Calculated properties

monoclinic Ag₂ZnIn₂S₅ (Cm, #8)
functional: DFT (r2SCAN)
density: 4.75 g/cm³
energy above competing phases: 21 meV/atom
cohesive energy: 3.31 eV/atom

rhombohedral SrAl₂O(BO₃)₂ (R3̄c, #167)
functional: DFT (r2SCAN)
density: 2.73 g/cm³
energy above competing phases: 22 meV/atom
cohesive energy: 6.50 eV/atom

tetragonal NaTlO₂ (I4̄2d, #122)
functional: r2SCAN+rVV10
density: 6.99 g/cm³
energy above competing phases: 143 meV/atom
cohesive energy: 3.42 eV/atom

monoclinic KNbTe₂ (P2₁/m, #11)
functional: r2SCAN+rVV10
density: 5.72 g/cm³
energy above competing phases: 44 meV/atom
cohesive energy: 3.96 eV/atom
states at Fermi level: 0.25 per eV per atom

W3Re4Ir (P-6m2)
functional: DFT (r2SCAN)
density: 20.49 g/cm³
cohesive energy: 7.56 eV/atom
states at Fermi level: 0.93 per eV per atom

cubic Ca₃Cr₂Si₃O₁₂ (Ia3̄d, #230)
functional: DFT (r2SCAN)
density: 3.85 g/cm³
energy above competing phases: -27 meV/atom
cohesive energy: 6.16 eV/atom
lab value: density 3.77 g/cm³ (uvarovite garnet, specific gravity of mineral)

Hf14Zr2C9 (P3m1)
functional: DFT (r2SCAN)
density: 11.75 g/cm³
energy above competing phases: 42 meV/atom
cohesive energy: 7.60 eV/atom
states at Fermi level: 0.47 per eV per atom

trigonal Na₂CrO₂ (P3̄m1, #164)
functional: DFT (r2SCAN)
density: 3.22 g/cm³
energy above competing phases: 98 meV/atom
cohesive energy: 4.00 eV/atom
states at Fermi level: 0.08 per eV per atom

triclinic Bi₂As₂O₅S (P1̄, #2)
functional: r2SCAN+D4
density: 6.64 g/cm³
energy above competing phases: 47 meV/atom

CoRuSi3 (P-4c2)
functional: DFT (r2SCAN)
density: 6.26 g/cm³
energy above competing phases: 201 meV/atom
cohesive energy: 5.34 eV/atom
states at Fermi level: 0.45 per eV per atom

tetragonal BaReOsB₂ (I4̄m2, #119)
functional: DFT (r2SCAN)
density: 9.50 g/cm³
energy above competing phases: 99 meV/atom
cohesive energy: 6.20 eV/atom
states at Fermi level: 0.45 per eV per atom

V2BS (P63/mmc)
functional: DFT (PBEsol)
density: 5.36 g/cm³
energy above competing phases: 164 meV/atom
states at Fermi level: 0.49 per eV per atom

monoclinic Sn₄Ge₄SeS₇ (P2₁, #4)
functional: rev-vdW-DF2
density: 4.80 g/cm³
energy above competing phases: 13 meV/atom

zinc blende BeS (F4̄3m, #216)
functional: DFT (r2SCAN)
density: 2.35 g/cm³
energy above competing phases: -1225 meV/atom
cohesive energy: 4.59 eV/atom
lab value: density 2.36 g/cm³ (cubic, 298 K), cohesive energy 199.7 kcal/mol

cubic CsLiMoO₄
functional: DFT (r2SCAN)
density: 3.34 g/cm³
energy above competing phases: 7 meV/atom
cohesive energy: 5.07 eV/atom

orthorhombic Ba₂LaGaSe₅ (Ima2, #46)
functional: SCAN
density: 5.57 g/cm³

rock salt AlN
functional: r2SCAN+rVV10
density: 4.15 g/cm³
energy above competing phases: 148 meV/atom
cohesive energy: 5.80 eV/atom
lab value: AlN (P63mc): density 3.25 g/cm³ (ceramic), cohesive energy 5.76 eV per atom (heats of formation)

orthorhombic TlGdTi₂O₆ (Pmc2₁, #26)
functional: DFT (r2SCAN)
density: 7.59 g/cm³
energy above competing phases: 69 meV/atom
cohesive energy: 6.28 eV/atom

tetragonal AgHg₂AlTe₄ (I4̄2m, #121)
functional: r2SCAN+rVV10
density: 6.69 g/cm³
energy above competing phases: 2 meV/atom
cohesive energy: 2.56 eV/atom

Gd3Si3B (Imm2)
functional: DFT (r2SCAN)
density: 6.98 g/cm³
energy above competing phases: 70 meV/atom
cohesive energy: 5.33 eV/atom
states at Fermi level: 0.31 per eV per atom

orthorhombic K₂Ba₅Sb₃As (Cmcm, #63)
functional: DFT (r2SCAN)
density: 4.27 g/cm³
energy above competing phases: 106 meV/atom
cohesive energy: 3.09 eV/atom

orthorhombic Ni₂GaO₄ (Imma, #74)
functional: DFT (r2SCAN)
density: 6.03 g/cm³
energy above competing phases: 26 meV/atom
cohesive energy: 4.83 eV/atom
states at Fermi level: 0.22 per eV per atom

rhombohedral Mg₂Hf₃N₄ (R3̄m, #166)
functional: DFT (r2SCAN)
density: 9.36 g/cm³
energy above competing phases: 102 meV/atom
cohesive energy: 6.15 eV/atom
states at Fermi level: 0.27 per eV per atom

Na2BaPdV2O8 (P-1)
functional: r2SCAN+rVV10
density: 4.41 g/cm³
energy above competing phases: 26 meV/atom
cohesive energy: 5.37 eV/atom